Computed values

| crystal | symmetry | system | method | remark | result |
|---|---|---|---|---|---|
| WNbTa₂C₂(112̄0) surface | P3m1, trigonal | 4.6 Å film | HSE06 hybrid DFT | - | work function 3.60 eV |
| IrCo₇Ge₈ | R3, rhombohedral | - | r2SCAN meta-GGA | - | density of states within about 0.4 eV of the Fermi level 0.561 states/eV per atom; energy of mixing from CoGe and IrGe in the P213 structure 3.475 meV/atom |
| La₂SbSe | P4/mmm, tetragonal | - | r2SCAN-L | - | density of states within about 0.4 eV of the Fermi level 0.471 states/eV per atom |
| Ag₆Co₂Ti₅Zr₃ | I4mm, tetragonal | - | EAM (force field) | doubtful: it relaxed to a cell whose proportions differ from the given one's by over 8% | volume 17.6 Å³/atom |
| TaHfCN(112̄0) surface | R3̄m, rhombohedral | 7.9 Å film | r2SCAN meta-GGA | - | surface energy 3.17 J/m2 |
| Cu₈Fe(100) surface | I4/mmm, tetragonal | 7.6 Å film | DFT (PBEsol) | not the ground state | density of states within about 0.2 eV of the Fermi level 0.745 states/eV per atom; largest spin moment on one atom 2.733 μB |
| tetragonal double perovskite WZnSr₂O₆ | - | substitutional scandium impurity at the strontium site (Sc(Sr)), 1 in 6 | r2SCAN meta-GGA | doubtful: the cell's symmetry or starting geometry may have kept it from a lower structure | mean distance from the doped site to its 12 nearest neighbours 2.711 Å |
| monoclinic WO3 | P21/c | Na substituting for W (site 2 of 2), 1 in 8 | DFT-LDA | doubtful: it includes the strain energy of another functional's geometry | substitution energy 14.55 eV |